compound  system  theory  remark  closest nonbonded contact between adsorbate Cl and surface Pt [Å]  largest Δd(Si-Cl) on adsorption [Å]  largest Δd(Si-H) on adsorption [Å]
adsorbed SiHCl3 on bare Pt(111)  molecular adsorption, coverage 0.94 nm⁻²  r2SCAN+rVV10  at best metastable, as a reacted form is lower in r2SCAN+rVV10  3.11  0.004  0.001